Formula	Case	Method	Remark	Result
surface reaction CH₃C(C)CHC(C)CH_ads → CH₃C(C)CHC(C)C_ads + H_ads on single-crystal Ru(0001)	-	RPBE//rev-vdW-DF2	-	forward barrier E_a,fwd, referenced to the adsorbed reactant 0.61 eV
reaction tmeda* → CH3N(CH2)CH2CH2N(CH3)CH3* + H* on Al/Ni-terminated NiAl(110)	tmeda: tetramethylethylenediamine	r2SCAN+rVV10//rev-vdW-DF2	the same calculation in rev-vdW-DF2 missed its lab check	forward barrier E_a,fwd, referenced to the adsorbed reactant 1.21 eV; transition-state energy referenced to the vapour-phase reactant -0.36 eV
decomposition of surface-bound SiCl₃CH₂CHCH₂ to surface-bound CH₂CHCH₂ and SiCl₃ on silicon-terminated NiSi₂(111)	-	rev-vdW-DF2	this method missed its lab check	forward barrier E_a,fwd, referenced to the adsorbed reactant 1.39 eV; transition-state energy referenced to the vapour-phase reactant 0.23 eV
decomposition of adsorbed SiI₃N(C(CH₃)(NCH₃))(CH₃) to adsorbed SiI₂N(C(CH₃)(NCH₃))(CH₃) and an adsorbed iodine atom on the silicon-terminated (111) surface of CoSi₂	-	rev-vdW-DF2	this method missed its lab check; a lower, chelated state may have been missed	forward barrier E_a,fwd, referenced to the adsorbed reactant 0.21 eV
reaction H2* → 2 H* on Mo/Si-terminated tetragonal MoSi2(110)	-	rev-vdW-DF2	this method missed its lab check	forward barrier E_a,fwd, referenced to the adsorbed reactant 0.29 eV; transition-state energy referenced to the vapour-phase reactant -0.32 eV
dissociation step *HCOOH → *HCO + *OH on O/Mo(110) with 10.7 O atoms per nm² already on the surface	1.12 nm² cell	r2SCAN+rVV10//rev-vdW-DF2	the same calculation in rev-vdW-DF2 missed its lab check on clean surfaces' barriers; the layer rearranges into a lower form than its reference; the layer has a lower arrangement that the search missed; the barrier may be far too high, as the path may not begin at the reactant's lowest pose; counts from the reactant's rearranged layer; the top may be too high, as its layer is in a higher form than the reactant's	forward barrier E_a,fwd, referenced to the adsorbed reactant 0.85 eV
the reaction CHOH* → COH* + H* on Ru/Si-terminated CsCl-type RuSi(110)	-	optB88-vdW//rev-vdW-DF2	the same calculation in rev-vdW-DF2 missed its lab check	forward barrier E_a,fwd, referenced to the adsorbed reactant 0.72 eV
TiSi(210) surface reaction CH₂CH* → C₂H₂* + H* (Si-terminated slab, cell edges b < c < a)	-	optB88-vdW//rev-vdW-DF2	the same calculation in rev-vdW-DF2 missed its lab check	forward barrier E_a,fwd, referenced to the adsorbed reactant 0.84 eV
the reaction Ru(C2H5)Cl3* → Ru(C2H4)Cl3* + H* on Al-terminated RuAl(100)	-	r2SCAN+rVV10//rev-vdW-DF2	the same calculation in rev-vdW-DF2 missed its lab check	forward barrier E_a,fwd, referenced to the adsorbed reactant 1.61 eV
the reaction SiHCH3* → SiCH3* + H* on Si-terminated C54-TiSi2(111)	-	rev-vdW-DF2	this method missed its lab check	forward barrier E_a,fwd, referenced to the adsorbed reactant 0.36 eV
surface reaction NH₂N_ads → NHN_ads + H_ads on single-crystal Ni(111)	-	r2SCAN+rVV10//rev-vdW-DF2	the same calculation in rev-vdW-DF2 missed its lab check	forward barrier E_a,fwd, referenced to the adsorbed reactant 1.11 eV
dissociation of adsorbed CH₃N(C)CHCH₂ into adsorbed CH₃N(C)CHCH and H on the Al/Co-terminated CoAl(110) surface	-	rev-vdW-DF2	this method missed its lab check; the program warned about an electronic state	forward barrier E_a,fwd, referenced to the adsorbed reactant 0.55 eV